DFT results

## OH-terminated amorphous Al2O3 (7.2 OH nm⁻²), reaction [C4H9O3P]H* + MoF6 → [C4H9O3P]MoF5* + HF at a full inhibitor layer of butylphosphonic acid (bound by BuPO3H2 + OH* → PC4H10O3* + H2O; 5.4 per nm²), less one molecule per cell,, surface cell area 1.11 nm²
optB88-vdW//r2SCAN+rVV10 results
remark: not checked against measurements; from a constrained structure, not a true saddle; one patch of a glass that a learned potential made; the reference layer relaxed to a lower form; the slab has a lower form
apparent barrier (transition state vs. separated reactants): -0.31 eV
activation barrier from the adsorbed state: 0.58 eV

## pristine C54-TiSi2(001), reaction MoO2Cl2 → MoOCl2* + O* at a full inhibitor layer of 3-hexyne (bound by hexyne → C6H9* + H*; 2.6 per nm²), surface cell area 1.57 nm²
rev-vdW-DF2//r2SCAN+rVV10 results
remark: not checked against measurements; from a constrained structure, not a true saddle; its electronic state is in doubt; the slab has a lower form
apparent barrier (transition state vs. separated reactants): -1.85 eV
activation barrier from the adsorbed state: 0.95 eV
inhibitor-induced shift in transition-state energy (inhibited minus uninhibited surface, each at its best site): 3.04 eV

## OH-terminated amorphous SiO2 (4.1 OH nm⁻²), reaction O-H* + MoO2Cl2 → O-MoO2Cl* + HCl at a full inhibitor layer of HCOOH (bound by HCOOH + OH* → CHO2* + H2O; 4.1 per nm²), less one molecule per cell,, surface cell area 1.45 nm²
HSE06-D3(BJ)//r2SCAN+rVV10 results
remark: not checked against measurements; one patch of a glass that a learned potential made; the slab has a lower form
apparent barrier (transition state vs. separated reactants): 0.37 eV
activation barrier from the adsorbed state: 1.50 eV
ΔE, separated reactants → adsorbed products: -0.19 eV
reaction energy including product desorption, relative to the separated reactants: 0.26 eV

## clean (110) surface of tungsten, reaction Mo(PhEt)2 → C16H19Mo* + H* (by C-H scission; Mo(PhEt)2 = bis(ethylbenzene)molybdenum) at a full inhibitor layer of 3-hexyne (bound by hexyne → C6H9* + ½ H2; 3.4 per nm²), surface cell area 1.48 nm²
r2SCAN+rVV10 results
remark: not checked against measurements; a structure isn't fully relaxed
apparent barrier (transition state vs. separated reactants): 1.20 eV
inhibitor-induced shift in transition-state energy (inhibited minus uninhibited surface, each at its best site): 5.10 eV
ΔE, separated reactants → adsorbed products: 0.56 eV

## clean (111) surface of copper, reaction [C5H7O2]* + Ta(NMe2)5 → NMe2* + [C5H7O2]Ta(NMe2)4* (Ta(NMe2)5 = pentakis(dimethylamido)tantalum) at a full inhibitor layer of acetylacetone (enol) (bound by Hacac → C5H7O2* + ½ H2; 2.7 per nm²), surface cell area 1.48 nm²
r2SCAN+rVV10 results
remark: not checked against measurements; from a constrained structure, not a true saddle
apparent barrier (transition state vs. separated reactants): 0.88 eV
activation barrier from the adsorbed state: 1.57 eV

## clean (110) surface of molybdenum, reaction [C2H5O]* + Mo(NtBu)2(NMe2)2 → NMe2* + [C2H5O]Mo(NtBu)2(NMe2) (Mo(NtBu)2(NMe2)2 = bis(tert-butylimido)bis(dimethylamido)molybdenum) at a full inhibitor layer of ethanol (bound by EtOH → C2H5O* + ½ H2; 5.9 per nm²), less one molecule per cell,, surface cell area 1.54 nm²
r2SCAN+rVV10 results
remark: not checked against measurements; a lower path may exist; an unconfirmed saddle; the reference layer relaxed to a lower form
apparent barrier (transition state vs. separated reactants): 1.96 eV
activation barrier from the adsorbed state: 2.72 eV

## clean (0001) surface of ruthenium, reaction Hf(NMe2)4 → C8H23HfN4* + H* (by C-H scission; Hf(NMe2)4 = tetrakis(dimethylamido)hafnium) at a full inhibitor layer of hexanethiol (bound by HexSH → C6H13S* + ½ H2; 5.7 per nm²), less one molecule per cell,, surface cell area 1.57 nm²
r2SCAN+rVV10 results
remark: not checked against measurements; from a constrained structure, not a true saddle
apparent barrier (transition state vs. separated reactants): 3.06 eV
activation barrier from the adsorbed state: 3.77 eV
inhibitor-induced shift in transition-state energy (inhibited minus uninhibited surface, each at its best site): 6.63 eV

## amorphous TiO2 with 4.1 OH per nm², reaction O-H* + Hf(NMe2)4 → O-Hf(NMe2)3* + HNMe2 (Hf(NMe2)4 = tetrakis(dimethylamido)hafnium) at a full inhibitor layer of 3-hexyne (bound by hexyne + H* → C6H11*; 2.7 per nm²), less one molecule per cell,, 1.46 nm² cell
optB88-vdW//r2SCAN+rVV10 results
remark: not checked against measurements; one patch of a glass that a learned potential made; the top may be a constrained point on the way into the layer
apparent barrier (transition state vs. separated reactants): -0.68 eV
inhibitor-induced shift in transition-state energy (inhibited minus uninhibited surface, each at its best site): 1.49 eV

## clean TiN(100) surface, reaction MoCl5 → MoCl4* + Cl* at a full inhibitor layer of methanethiol (bound by MeSH → CH3S* + ½ H2; 6.2 per nm²), less one molecule per cell,, surface cell area 1.78 nm²
optB88-vdW//r2SCAN+rVV10 results
remark: not checked against measurements; the top may be a constrained point on the way into the layer
apparent barrier (transition state vs. separated reactants): -1.28 eV
inhibitor-induced shift in transition-state energy (inhibited minus uninhibited surface, each at its best site): 3.79 eV

## amorphous Ta2O5 with 4.7 OH per nm², reaction O-[C4H12NSi]* + HfCl4 → O-HfCl3* + [C4H12NSi]Cl at a full inhibitor layer of bis(dimethylamino)dimethylsilane (bound by SiMe2(NMe2)2 + H* → SiC4H12N* + C2H7N; 3.1 per nm²), 1.27 nm² cell
ωB97M-V//r2SCAN+rVV10 results
remark: not checked against measurements; one patch of a glass that a learned potential made; the slab has a lower form
apparent barrier (transition state vs. separated reactants): 0.89 eV
activation barrier from the adsorbed state: 1.38 eV
ΔE, separated reactants → adsorbed products: -0.29 eV
reaction energy including product desorption, relative to the separated reactants: 0.11 eV

## amorphous MoO3 with 4.1 × 10¹⁴ OH/cm² (model of Mo native oxide), reaction Ru(dmpd)2 → C14H21Ru* + H* (by C-H scission; Ru(dmpd)2 = bis(2,4-dimethylpentadienyl)ruthenium), surface cell area 1.46 nm²
optB88-vdW//r2SCAN+rVV10 results
remark: r2SCAN+rVV10 missed its lab check on barriers; from a constrained structure, not a true saddle; its electronic state is in doubt; one patch of a glass that a learned potential made
apparent barrier (transition state vs. separated reactants): -0.03 eV

## amorphous Si3N4 with surface densities of 4.3 NH2 and 4.3 NH per nm², reaction HfI4 → HfI3* + I*, surface cell area 1.16 nm²
rev-vdW-DF2//r2SCAN+rVV10 results
remark: r2SCAN+rVV10 missed its lab check on barriers; its edge-sharing tetrahedra may be unusually reactive; one patch of a glass that a learned potential made; the saddle may be that of another motion; the slab has a lower form
apparent barrier (transition state vs. separated reactants): -0.39 eV